bare Ta(110) surface, surface Ta atom (bonded to 10 Ta, and to 2 C of the adsorbate; 0.1 Å above the adsorbate-free surface's top heavy atom; one of 3 alike) beside the adsorbed product of the step RuCp2 → Ru(C5H5)* + C5H5*, surface concentration Γ = 0.81 nm⁻²
functional: r2SCAN ΔSCF on r2SCAN+rVV10 geometries
remark: its lab check passed, but had no case like this; the product may have lower forms
Ta 4f7/2 BE (vs. E_F, one-point calibration to experiment): 22.23 eV
Ta 4f7/2 binding energy shift relative to the substrate peak: 0.66 eV
Ta 4f7/2 CLS in the initial-state approximation, relative to the substrate peak: 0.71 eV
relaxation contribution to the Ta 4f7/2 chemical shift with respect to the substrate peak: -0.05 eV